DFT results

Crystal	System	Functional	Remark	Result
bare monoclinic HfO2(-111)	one impact of a neutral 25 eV Cl atom, incident along the normal, on a line that passes 0.80 Å from O 1.2 Å below the top and 1.59 Å from Hf 1.2 Å below the top, slab at 0 K	RPBE on r2SCAN geometries	not checked against measurements; one trajectory, not a mean	lasting energy change (of the relaxed slab holding the Cl and whatever left it, at rest, over the untouched slab and the free projectile) 0.22 eV
Si(001) with an overlayer of Si3N4	N dangling bond (backed by two Si) (charge +1; 0.7 Å into the Si from the interface; nearest its centre are N at 0.0 Å, Si at 1.7 Å and Si at 1.8 Å) in a stack	PBEsol on HSE06 geometries	atoms' shifts narrowly missed their lab check; one small model of the interface	initial-state N 1s XPS shift produced by the defect at a single atomic site 3.0 Å from its center 0.38 eV; initial-state Si 2p XPS shift produced by the defect at a single atomic site 3.0 Å from its center 0.22 eV; initial-state N 1s XPS shift produced by the defect at a single atomic site 3.2 Å from its center 0.71 eV; defect-induced initial-state Si 2p binding-energy shift for one atom 3.5 Å from the defect center (lower-valued of 2 site types at that distance) 0.19 eV; defect-induced initial-state Si 2p binding-energy shift for one atom 3.5 Å from the defect center (higher-valued of 2 site types at that distance) 0.62 eV; initial-state Si 2p XPS shift produced by the defect at a single atomic site 3.8 Å from its center 0.83 eV